Calculated properties

With RPBE, we obtain for diffusion of the interstitial B along the coincidence interface of tetragonal MoSi2(110) with N-terminated TiN(111) (matched at 4:9 surface cells, rotated by 0.1°, TiN strained by 0.9% and 0.6%) (remark: the same calculation in r2SCAN missed its lab check; an idealized interface; some host atoms leave their sites in the lowest form) a point-defect segregation energy from bulk MoSi2 (negative if exothermic) of -2.48 eV.

With LC-ωPBE-D3(BJ)/SMD//B3LYP-D4 with no outer waters and a literature proton hydration energy, we obtain for the aqueous equilibrium [Ta(C4H3O6)(OH)3]⁻ + H2O ⇌ [Ta(C4H3O6)(OH)4]²⁻ + H⁺ (ligand, in any protonation state: L-tartrate) (remark: the same calculation in ωB97M-V/SMD missed its lab check; the method's mean absolute error on like measurements is 4.1 log units) a −log₁₀ K_a (T = 25 °C) of 11.2.

Calculations on a perovskite cell of 8 SrTiO3 units with co-substitution of 1 Sr by Ca and 1 Ti by Zr (single-domain crystal at 0 K modeled by one zero-stress SQS, strain held fixed, space group P1, pseudocubic lattice constants a ≤ b ≤ c) with PBEsol (remark: the same calculation in r2SCAN+rVV10 missed its lab check; the perovskite cell's tilts and polarity may come from its cation order; seems to include a switch that may be irreversible; the cell is polar, so this may be a frozen ferroelectric's response; omits the quantum motion that keeps real SrTiO3 non-polar) yield a differential permittivity along b averaged over fields from −1 to +1 MV/cm of 206, a field-induced polarization at 1 MV/cm along the b axis, for the stiffer field polarity of 7.86 μC cm⁻², an energy storage density at 1 MV/cm along b, in the stiffer direction of 3.54 J/cm³, an induced dipole moment per unit volume at 1 MV/cm along the dielectrically softer sense of b of 28.45 μC cm⁻² and a W_st (1 MV/cm, E ∥ b, softer sense) of 7.81 J/cm³.

Calculations on the ligand redistribution Nb(CH3)3Cl2(g) + Zn(C2H5)2(g) → Nb(C2H5)(CH3)2Cl2(g) + Zn(C2H5)(CH3)(g) with PW6B95-D3(BJ)//ωB97X-D3(BJ) (remark: not checked against measurements) yield a Δ_rH(298 K) of -17.0 kJ/mol.